Simulation summary

crystal; symmetry; functional; remark; highest zone-center phonon [cm-1]
Ca2WO5; #14; r2SCAN; "has imaginary modes; without LO-TO splitting"; 875
CaLaGa3S7; #4; r2SCAN; without LO-TO splitting; 430